First-principles data

water-solvated [Au(C<sub>2</sub>H<sub>4</sub>NO<sub>2</sub>)(H<sub>2</sub>O)] complex, linear, singlet, ligand bound by 1 amine N; ligand, in any protonation state: glycinate by B3LYP-D4/C-PCM with 12 explicit outer waters → mean bond length from Au to the ligand's amine N 2.046 Å, mean bond length from Au to water 2.071 Å, number of hydrogen bonds donated to the outer waters 4, number of hydrogen bonds accepted from the outer waters 5